1. tetragonal Cu4K3F13 (space group I4/mmm): r²SCAN E_f -2.11 eV per atom